With DFT-r2SCAN, we obtain for tetragonal B₂CPmPt₂ (space group P4/mmm, tetragonal) a ΔE_f of -0.7 eV/atom.